formula	case	theory	remark	shortest bond from the adsorbed In to the surface's Ga [Å]
clean GaP(001)-2×4 with mixed dimers	reaction InCH3(g) → InCH3* (adsorption of a growth species), 2.36 nm² cell	r2SCAN+rVV10	a bond of the slab itself opens	2.61